RPBE run on diffusion of the Si vacancy along the Σ5 (310)[001] symmetric tilt grain boundary in fluorite CoSi2 (remark: not checked against measurements) finished: diffusion barrier along [001] = 1.46 eV, diffusion barrier along [1-30] = 1.90 eV, excess migration barrier over bulk for the easiest direction = -0.18 eV, migration barrier in the easiest direction minus the bulk's, plus the segregation energy = -1.51 eV
DFT-PBEsol run on indium gallium zinc oxide (P2/m), sulfur hopping between interstitial positions, with its cations ordered, path: the lowest for long-range travel along one line, charge 0 (remark: not checked against measurements) finished: migration energy = 0.57 eV
DFT-PBEsol run on RhSi (P213), Si on Rh's site paired with one Rh vacancy (remark: the same calculation in r2SCAN missed its lab check on diffusion in compounds; a lower path may exist) finished: migration energy = 2.81 eV, E_a of diffusion including the defect formation energy, stoichiometric compound at 300 °C = 7.99 eV
DFT-PBEsol run on diffusion of the interstitial H along the Σ5 (310)[001] symmetric tilt grain boundary in CsCl-type IrAl (remark: not checked against measurements) finished: diffusion barrier along [001] = 0.31 eV, diffusion barrier along [1-30] = 1.04 eV, excess migration barrier over bulk for the easiest direction = -0.24 eV, migration barrier in the easiest direction minus the bulk's, plus the segregation energy = -1.78 eV
DFT-PBEsol run on monoclinic HfO2 (P21/c), F migration by the interstitial mechanism, path: the lowest for long-range travel within one plane, charge -1 (remark: not checked against measurements) finished: migration energy = 1.51 eV, migration volume (positive if pressure raises the barrier) = 11.7 Å3, ∂E_m/∂ε_biax in the (001) plane, tensile strain positive = -138 meV/%, strain derivative of the migration barrier for uniaxial stress along [100] (tensile strain positive) = -99 meV/%
DFT-r2SCAN run on α-Ti (P63/mmc), Mo migration by the vacancy mechanism, path: the lowest for long-range travel, on Ti's site, paired with a vacancy of Ti finished: migration energy = 0.40 eV
RPBE run on dizirconium silicide (I4/mcm), V(Zr) center (remark: the same calculation in r2SCAN missed its lab check on diffusion in compounds) finished: migration barrier in the basal plane = 1.55 eV, basal-plane diffusion activation energy Q, E_f + E_m, stoichiometric composition at 300 °C = 5.07 eV, activation energy for migration along [001] = 1.55 eV, activation energy for diffusion along c (formation + migration), stoichiometric crystal at 300 °C = 5.07 eV
optB86b-vdW on r2SCAN geometries run on RuTi (Pm-3m), copper diffusing by the vacancy mechanism, on the Ru sublattice, in a pair with one Ru vacancy (remark: not checked against measurements; an upper bound; activation energies built on it missed their lab check) finished: E_m (3D) = 3.87 eV, maximum saddle-point energy of the dopant-moving jumps, with the lowest dopant–vacancy pair as zero = 3.15 eV
DFT-r2SCAN run on rock-salt TiN (Fm-3m), Zn migration by the vacancy mechanism, path: the lowest for long-range travel, on Ti's site, paired with a vacancy of Ti (remark: not checked against measurements) finished: migration energy = 3.55 eV
RPBE run on Pd2Al3 (P-3m1), V(Al) center (remark: the same calculation in r2SCAN missed its lab check on diffusion in compounds) finished: migration barrier in the basal plane = 0.98 eV, basal-plane diffusion activation energy Q, E_f + E_m, stoichiometric composition at 300 °C = 2.67 eV, activation energy for migration along [001] = 1.03 eV, activation energy for diffusion along c (formation + migration), stoichiometric crystal at 300 °C = 2.72 eV
RPBE run on the Ir vacancy on Si-terminated MnP-type IrSi(011), ideal cut, lowest-energy termination (remark: the same calculation in r2SCAN missed its lab check on pure metals' adatoms; the perfect crystal would probably distort at 0 K; a lower path may exist; the crystal distorts easily, so it may depend on the cell) finished: diffusion barrier E_m along [100] = 1.84 eV, barrier height for migration crosswise to [100] = 2.42 eV
DFT-PBEsol run on diffusion of the Si self-interstitial in bulk fluorite NiSi2 (remark: not checked against measurements; the defect's lowest form includes an antisite, and might come apart) finished: E_m = 0.95 eV
DFT-HSE06 run on wurtzite ZnO (P63mc), Hf migration by the interstitial mechanism, path: the lowest for long-range travel within one plane, charge +4 (remark: not checked against measurements) finished: migration energy = 2.05 eV, migration volume (positive if pressure raises the barrier) = 1.1 Å3, ∂E_m/∂ε_biax in the (001) plane, tensile strain positive = 77 meV/%, minimum strain derivative of the migration barrier over orientations, uniaxial stress along [100] (tensile strain positive) = -2 meV/%, largest (most positive) strain coefficient of the migration energy among orientations, under uniaxial tension along [100] = 36 meV/%
optB86b-vdW on r2SCAN geometries run on titanium disilicide (Fddd), cobalt hopping between interstitial positions, a is the shortest and c the longest lattice vector (remark: not checked against measurements) finished: E_m (3D) = 1.94 eV, dissolution energy of Co at the rate-limiting saddle point (reference: bulk cobalt) = 2.53 eV
PBEsol on r2SCAN geometries run on dititanium nitride (P42/mnm), nickel hopping between interstitial positions (remark: not checked against measurements) finished: diffusion barrier along [001] = 0.51 eV, E_m (3D) = 2.98 eV, dissolution energy of Ni at the rate-limiting saddle point (reference: bulk nickel) = 2.95 eV
DFT-r2SCAN run on diamond-cubic germanium (Fd-3m), chromium hopping between interstitial positions, path: the lowest for long-range travel, charge +1 finished: migration energy = 0.39 eV
DFT-r2SCAN run on TiTaN2 (I41/amd), nickel hopping between interstitial positions, alloy with an ordered atomic arrangement (remark: not checked against measurements) finished: diffusion barrier along [100] = 0.90 eV, E_m (3D) = 0.96 eV, dissolution energy of Ni at the rate-limiting saddle point (reference: bulk nickel) = 6.44 eV
PBEsol on r2SCAN geometries run on zirconium(III) nitride (Fm-3m), manganese diffusing by the vacancy mechanism, on the N sublattice, in a pair with one N vacancy (remark: not checked against measurements; activation energies built on it missed their lab check) finished: E_m (3D) = 2.42 eV, maximum saddle-point energy of the dopant-moving jumps, with the lowest dopant–vacancy pair as zero = 1.24 eV
DFT-HSE06 run on monoclinic ZrO2 (P21/c), Ru migration by the interstitial mechanism, path: the lowest for long-range travel along one line, charge +4 (remark: not checked against measurements) finished: migration energy = 3.00 eV
DFT-PBEsol run on diffusion of the Al self-interstitial in bulk L12 Al3Sc (remark: not checked against measurements) finished: E_m = 0.04 eV
DFT-r2SCAN run on moly disilicide (I4/mmm), gold diffusing by the vacancy mechanism, on the Mo sublattice, in a pair with one Mo vacancy (remark: not checked against measurements; an upper bound; activation energies built on it missed their lab check) finished: migration barrier within the (001) plane = 6.18 eV, upper-bound activation energy for migration in three dimensions = 7.27 eV, maximum saddle-point energy of the dopant-moving jumps, with the lowest dopant–vacancy pair as zero = 2.38 eV
DFT-PBEsol run on osmium monosilicide (Pm-3m), V(Si) center (remark: the same calculation in r2SCAN missed its lab check on diffusion in compounds) finished: migration energy = 2.12 eV, E_a of diffusion including the defect formation energy, stoichiometric compound at 300 °C = 3.31 eV
PBEsol on r2SCAN geometries run on Ta4N3 (I4/mmm), ruthenium hopping between interstitial positions, alloy with an ordered atomic arrangement (remark: not checked against measurements; a lower path may be missing) finished: migration barrier within the (001) plane = 3.06 eV, E_m (3D) = 3.75 eV, dissolution energy of Ru at the rate-limiting saddle point (reference: bulk ruthenium) = 8.99 eV
DD-r2SCAN run on hexagonal lanthanum sesquioxide (P-3m1), magnesium–vacancy pair moving on the lanthanum sublattice, path: the lowest for long-range travel within one plane, charge -4 (remark: the pair may not be bound; not checked against measurements) finished: migration energy = 1.53 eV